1T-SnSe2 (P-3m1), sheet, 1 layer; r2SCAN+rVV10; EA 5.27 eV; vs measured: SnSe2 (P-3m1): electron affinity = 5.18 eV (n-type)
tetragonal Ag₂Y (I4/mmm, tetragonal), Ta-on-Y substitution, 1 in 9; DFT (LDA); cell parameter a 3.609 Å; unit cell dimension c 8.930 Å; mean distance between the dopant and its 10 nearest neighbours 2.877 Å; change in average atomic volume -2.020 %
monoclinic RuMo₂N₃ (Cc, monoclinic), neutral N-site vacancy (next to 5 Mo and 1 Ru), 36-atom cell, from the pure elements; DFT (PBEsol); formation energy E_f 1.50 eV
SnGeSi4 (P3m1); PET-OMat-S (machine-learned potential); B0 69 GPa
cassiterite (SnO₂), (001) face, 4.8 Å film; DFT (PBEsol); surface formation energy 2.15 J m-2
trigonal Ga₄Se₃S (P3m1, trigonal), As-on-S substitution, 1 in 4; PBE+D4 (remark: doubtful: it includes the strain energy of another functional's geometry); ΔE_sub 1.62 eV
HfTiGe2 (Amm2), (010) surface, 5.8 Å film; DFT (LDA) (remark: doubtful: it includes the strain energy of another functional's geometry); surface formation energy 1.98 J m-2
triclinic Zn₅Mg₃Se₆Te₂ (P1, triclinic); PET-OMat-S+D3(BJ) (machine-learned potential); B0 52 GPa
tetragonal Pb₂Pd(101) surface (I4/mcm, tetragonal), 9.1 Å film; PET-MAD-S 1.6 (machine-learned potential); surface formation energy 0.58 J m-2
layered TiLiO₂ (R3̄m, rhombohedral), Zn-on-Li substitution, 1 in 7; PET-OMat-S (machine-learned potential); ΔE_sub 3.33 eV
rhombohedral BiSbTe₃ (R3m, rhombohedral), sheet, 1 layer; PBEsol+D3(BJ) (remark: doubtful); EA 4.38 eV
monoclinic GeSiP₂ (Cm, monoclinic); PBE+D3(BJ); volume per atom 19.5 A^3/atom
body-centered cubic Nb; DFT (PBE); DOS within ~0.4 eV of EF 1.417 states/eV per atom
trigonal AlIn₂Sb₂As(112̄0) surface (P3m1, trigonal), 11.1 Å film; r2SCAN+rVV10; valence band maximum below the vacuum level 5.01 eV
triclinic In₆GaB₂Al₃Sb₁₂ (P1, triclinic); MACE-MPA-0 (machine-learned potential); enthalpy of formation 0.04 eV atom⁻¹
TaInSe2 (P-6m2), (11-20) surface, 8.5 Å film; DFT (PBEsol); vacuum work function 4.26 eV
zinc-blende SiGe (F-43m); GFN1-xTB (tight binding); volume per atom 23.1 A^3/atom
In2SeS, Br substituting for Se in a sheet, 1 in 9; DFT (r2SCAN) (remark: doubtful); vacuum work function 4.18 eV
cubic VC, neutral N in an interstitial position, 32-atom cell, V-rich; DFT (LDA) (remark: doubtful: it includes the strain energy of another functional's geometry); formation energy E_f 3.32 eV
GeBiSbTe4 (P2/m); rev-vdW-DF2; enthalpy of formation -0.15 eV atom⁻¹
monoclinic Pt₃MgN₃F₃ (Pm, monoclinic); DFT (PBE); DOS within ~0.4 eV of EF 0.328 states/eV per atom
monoclinic NaOH(010) surface, 15.2 Å film; DFT (r2SCAN); surface formation energy 0.51 J m-2
Li2AuCd (Fm-3m); DFT (r2SCAN); cell parameter a 6.323 Å
fluorite-type SrCl₂(111) surface (Fm3̄m, cubic), 16.0 Å film; HSE06@PBE; EA 1.61 eV